According to PBEsol, a freestanding sheet of In6Ga2TeSe7 (remark: doubtful) has an ionisation energy of 5.83 eV. At the r²SCAN level, Zr substituting for Y (ZrY) in Y2Al3Si2 (C2/m, No. 12) (1 out of 8) shows an energy of substitution of 0.20 eV. At the HSE06 level, a film with its surfaces parallel to the (110) planes of MgCo3Al2 (approx. thickness 8 Å, Tl instead of the outermost Al) (remark: doubtful) shows a vacuum work function of 4.04 eV. According to r²SCAN, Sr2Pd2Bi3 (100) (C2/m, No. 12) (10.6-Å-thick slab) has a surface energy of 0.39 J/m².